According to optB88-vdW//rev-vdW-DF2, the reaction 27 HfSi(s) + Hf(CH3O)(MeCp)2(CH3)(g) → 27/2 HfSi2(s) + 1/2 HfO2(s) + 14 HfC(s) + 10 H2(g) (remark: this method missed its lab check, putting depositions too far uphill) has an electronic reaction energy of -9.36 eV, a reaction free energy with each gas at 1 bar (200 °C) of -16.67 eV, a reaction free energy with each gas at 1 bar (300 °C) of -17.63 eV and a reaction free energy with each gas at 1 bar (400 °C) of -18.65 eV.

According to r2SCAN+rVV10//rev-vdW-DF2, the reaction Ni(CO)4(g) + 2 Si2H6(g) → NiSi2(s) + 4 CO(g) + 2 H2(g) + 2 SiH4(g) (remark: this method missed its lab check, putting depositions too far uphill) has an electronic reaction energy of 1.28 eV, a reaction free energy with each gas at 1 bar (200 °C) of -1.83 eV, a reaction free energy with each gas at 1 bar (300 °C) of -2.41 eV and a reaction free energy with each gas at 1 bar (400 °C) of -2.99 eV.

According to r2SCAN+rVV10//rev-vdW-DF2, the reaction MoO2Br2(g) + 1/2 H2(g) + NH3(g) → MoN(s) + Br2(g) + 2 H2O(g) (remark: this method missed its lab check, putting depositions too far uphill) has an electronic reaction energy of 1.33 eV, a reaction free energy with each gas at 1 bar (200 °C) of 1.18 eV, a reaction free energy with each gas at 1 bar (300 °C) of 1.14 eV and a reaction free energy with each gas at 1 bar (400 °C) of 1.10 eV.

At the r2SCAN+rVV10//rev-vdW-DF2 level, the reaction Ti(N(CH3)2)3Cp(g) + 33/8 SiH2Cl2(g) → TiSi(s) + 2 SiHCl3(g) + 3 CH3NCH2(g) + 9/8 SiCl2(g) + 5/2 C2H4(g) + 17/8 H2(g) (remark: this method missed its lab check, putting depositions too far uphill) shows an electronic reaction energy of 6.40 eV, a reaction free energy with each gas at 1 bar (200 °C) of 2.06 eV, a reaction free energy with each gas at 1 bar (300 °C) of 1.23 eV and a reaction free energy with each gas at 1 bar (400 °C) of 0.41 eV.

According to optB88-vdW//rev-vdW-DF2, the reaction Rh(EtCp)(chd)(g) + 17/2 H2(g) → Rh(s) + C6H6(g) + 7 CH4(g) (chd: 1,3-cyclohexadiene) (remark: this method missed its lab check, putting depositions too far uphill) has an electronic reaction energy of -7.44 eV, a reaction free energy with each gas at 1 bar (200 °C) of -5.96 eV, a reaction free energy with each gas at 1 bar (300 °C) of -5.89 eV and a reaction free energy with each gas at 1 bar (400 °C) of -5.79 eV.

At the optB88-vdW//rev-vdW-DF2 level, the reaction 19/2 TiSi(s) + TiCpCl3(g) → 19/4 TiSi2(s) + 5 TiC(s) + 3/4 TiCl4(g) + 5/2 H2(g) (remark: this method missed its lab check, putting depositions too far uphill) shows an electronic reaction energy of -2.19 eV, a reaction free energy with each gas at 1 bar (200 °C) of -4.09 eV, a reaction free energy with each gas at 1 bar (300 °C) of -4.34 eV and a reaction free energy with each gas at 1 bar (400 °C) of -4.60 eV.

At the RPBE//rev-vdW-DF2 level, the reaction MoCl5(g) + 9/4 Si2H6(g) → MoSi2(s) + 5/2 SiCl2(g) + 27/4 H2(g) (remark: this method missed its lab check, putting depositions too far uphill) shows an electronic reaction energy of -1.39 eV, a reaction free energy with each gas at 1 bar (200 °C) of -4.98 eV, a reaction free energy with each gas at 1 bar (300 °C) of -5.65 eV and a reaction free energy with each gas at 1 bar (400 °C) of -6.33 eV.

At the r2SCAN+rVV10//rev-vdW-DF2 level, conversion of one Ni(CH2CHCH2)2(g) with 12 N2O(g) to Ni(s), releasing 6 CO2(g), 5 H2(g) and 12 N2(g) (remark: this method missed its lab check, putting depositions too far uphill) shows an electronic reaction energy of -28.89 eV, a reaction free energy with each gas at 1 bar (200 °C) of -36.66 eV, a reaction free energy with each gas at 1 bar (300 °C) of -38.00 eV and a reaction free energy with each gas at 1 bar (400 °C) of -39.37 eV.

According to r2SCAN+rVV10//rev-vdW-DF2, the reaction 1/2 [Cu(iPr-amd)]2(g) + 1/2 Al(CH3)3(g) → Cu(s) + 1/2 Al(iPr-amd)(CH3)2(g) + 1/2 HiPr-amd(g) + 1/4 C2H4(g) (HiPr-amd: N,N'-diisopropylacetamidine, iPr-amd: N,N'-diisopropylacetamidinate) (remark: this method missed its lab check, putting depositions too far uphill) has an electronic reaction energy of -1.24 eV, a reaction free energy with each gas at 1 bar (200 °C) of -1.43 eV, a reaction free energy with each gas at 1 bar (300 °C) of -1.48 eV and a reaction free energy with each gas at 1 bar (400 °C) of -1.52 eV.

According to optB88-vdW//rev-vdW-DF2, the reaction Co(Me-amd)2(g) + 2 SiH4(g) → CoSi2(s) + 2 CH3CHNCH3(g) + 2 HCN(g) + 5 H2(g) (Me-amd: N,N'-dimethylacetamidinate) (remark: this method missed its lab check, putting depositions too far uphill) has an electronic reaction energy of 1.18 eV, a reaction free energy with each gas at 1 bar (200 °C) of -3.03 eV, a reaction free energy with each gas at 1 bar (300 °C) of -3.79 eV and a reaction free energy with each gas at 1 bar (400 °C) of -4.55 eV.

At the optB88-vdW//rev-vdW-DF2 level, the reaction WH2Cp2(g) + 1/4 CH3CH(CH3)OH(g) → W(s) + 7/2 CH3CCH(g) + 1/4 CO(g) (remark: this method missed its lab check, putting depositions too far uphill) shows an electronic reaction energy of 4.67 eV, a reaction free energy with each gas at 1 bar (200 °C) of 2.14 eV, a reaction free energy with each gas at 1 bar (300 °C) of 1.64 eV and a reaction free energy with each gas at 1 bar (400 °C) of 1.15 eV.

According to RPBE//rev-vdW-DF2, the reaction Co(iPr-amd)2(g) + CH3OH(g) → Co(s) + 2 HiPr-amd(g) + HCHO(g) (HiPr-amd: N,N'-diisopropylacetamidine, iPr-amd: N,N'-diisopropylacetamidinate) (remark: this method missed its lab check, putting depositions too far uphill) has an electronic reaction energy of -0.86 eV, a reaction free energy with each gas at 1 bar (200 °C) of -1.86 eV, a reaction free energy with each gas at 1 bar (300 °C) of -2.05 eV and a reaction free energy with each gas at 1 bar (400 °C) of -2.24 eV.